Simulation summary

| crystal | symmetry | system | method | remark | result | measured |
|---|---|---|---|---|---|---|
| CuH | No. 186 | - | GGA-PBEsol | - | cell parameter a 2.830 Å; c 4.495 Å | a = 2.89, c = 4.61 Å (wurtzite, X-ray and neutron diffraction) |
| As2In3P (100) | No. 44 | 4.3 Å thin film | SevenNet-0 (machine-learned potential) | - | E_surf 0.39 J/m² | - |
| Ge3SiC4 | Pm | neutral C vacancy (site 1 of 4), 32-atom cell | DFT-LDA | - | mean density of states in a window of roughly ±0.4 eV centred on EF 0.275 states/eV per atom | - |
| BaCa3Pd | P63/mmc | - | r2SCAN meta-GGA | doubtful | mean density of states in a window of roughly ±0.2 eV centred on EF 0.862 states/eV per atom | - |
| C4OTi5 (001) | No. 71 | 7.6 Å thin film | DFT-LDA | - | electron work function 3.87 eV | - |
| Ga4In2SeTe5 | No. 8 | - | r2SCAN+D3(BJ) | - | formation energy -0.46 eV per atom | - |
| AlC2Ti2V2Zn | No. 44 | - | r2SCAN meta-GGA | - | formation energy -0.64 eV per atom | - |
| Si6TaV2 (001) | No. 21 | 6.4 Å thin film | r2SCAN+SOC | - | electron work function 4.28 eV | - |
| Co4Fe3 | No. 139 | - | MS-B86bl | - | mean density of states in a window of roughly ±0.4 eV centred on EF 0.475 states/eV per atom; spin polarization near the Fermi level -39.84 %; largest local spin magnetic moment μ_spin 2.921 μB | - |
| Mg5HfAg4 | P4/mmm | (110) surface, 6.7 Å film | GGA-PBEsol | - | computed bandgap 0.00 eV | - |
| MgScZr | - | film with its surfaces parallel to the (100) planes, about 8 Å thick, with aluminum in place of the outermost magnesium | GGA-PBEsol | - | avg. NN distance rNN 2.960 Å; thickness excluding van der Waals radii 6.388 Å; nearest-neighbour separation between a substitutional atom and the host film 2.921 Å | - |
| PtRh4Ru5 | No. 6 | neutral Ru antisite on the Rh site (next to 2 Pt, 6 Rh and 4 Ru), 40-atom supercell, elemental reference states | SevenNet-l3i5 (machine-learned potential) | - | defect formation enthalpy ΔHf -0.08 eV | - |
| MnAl | Pm-3m | (110) surface, 18.5 Å film | HSE12s | - | electron work function 4.15 eV | - |
| Ga2IrSr2 | No. 12 | neutral Sr vacancy (next to 5 Ga and 3 Ir), 30-atom supercell, elemental reference states | rev-vdW-DF2 | doubtful: it includes the strain energy of another functional's geometry | defect formation enthalpy ΔHf 2.44 eV | - |
| AlCuZr | No. 189 | - | GGA-PBEsol | - | atomic volume 16.2 Å^3/atom | - |
| Mg3Pd | No. 185 | neutral Mg vacancy (site 2 of 4), 24-atom supercell | r2SCAN+SOC | - | mean density of states in a window of roughly ±0.4 eV centred on EF 0.419 states/eV per atom | - |
| BrClTh | No. 11 | freestanding sheet, layer number N = 1 | r2SCAN+D3(BJ) | - | avg. NN distance rNN 2.938 Å; thickness excluding van der Waals radii 4.354 Å; cell parameter a 3.629 Å; b 6.297 Å | - |
| AgInTe2 | Pna21 | (010) surface, 13.6 Å film | TASK | - | electron affinity (EA) 3.64 eV | - |
| Al3Co2Hf3Rh | No. 189 | - | HSE06 hybrid DFT | doubtful: it includes the strain energy of another functional's geometry | formation energy -0.58 eV per atom | - |
| AsBi2P3Sb2 | No. 8 | - | MACE-MPA-0 (machine-learned potential) | - | formation energy 0.07 eV per atom | - |
| Cd2O6WZn | No. 14 | In atom occupying a Zn lattice site, substituted fraction x = 1/4 | r2SCAN meta-GGA | - | cell parameter a 5.406 Å; b 5.517 Å; c 9.508 Å; mean distance between the dopant and its 6 nearest neighbours 2.146 Å; volume change per atom 1.732 % | - |
| InGa3Se4 | Pm-3m | - | r2SCAN meta-GGA | - | mean density of states in a window of roughly ±0.4 eV centred on EF 0.354 states/eV per atom | - |
| Ge2SnTe3 | No. 8 | neutral Te vacancy (site 4 of 6), 36-atom supercell, elemental reference states | GGA-PBEsol | - | defect formation enthalpy ΔHf 2.31 eV | - |
| NbOsSb | No. 216 | - | r2SCAN+SOC | - | computed largest energy gap near the Fermi level 0.453 eV; computed occupied-unoccupied gap 0.453 eV | - |